Compound & Space group & Functional & Remark & Formation energy [eV/atom] \\
\hline
BiGaO3 & Cm & r2SCAN+D4 & - & -1.73 \\
SrPdCd & P-6m2 & BLYP & - & -0.67 \\
Cs2ZnF4 & I4/mmm & HSE & - & -2.69 \\
ordered In0.5Al1.5Ru & P4/mmm & r2SCAN+rVV10 & - & -0.47 \\
Mg2Cd4Se3STe2 & P1 & GGA-PBEsol & - & -0.69 \\
GaAl3P3N & Amm2 & BEEF-vdW & - & -0.52 \\
NiGa2Se4 & I-4 & DFT-LDA & - & -0.38 \\
K2AlH5 & P4/mmm & HSE & doubtful: it includes the strain energy of another functional's geometry & -0.27 \\
Ca3AsBr3 & Pm-3m & GGA-PBEsol & - & -1.89 \\
SnPb4Se4Te & R3m & optB86b-vdW & - & -0.53 \\
BaSb2O6 & Pbam & r²SCAN & - & -1.99 \\
PbHgZn2S4 & R3m & r²SCAN & - & -0.60 \\
Rb2KTlI4 & P2/m & r2SCAN+rVV10+SOC & - & -1.63 \\
MgLu2HfO6 & R-3 & DFT-LDA & doubtful: it includes the strain energy of another functional's geometry & -3.68 \\
Y2CoRh2Ge & C2/m & PET-OMat-S (machine-learned potential) & - & -0.72 \\
Ga2AlPAs2 & I-4m2 & r²SCAN & - & -0.53 \\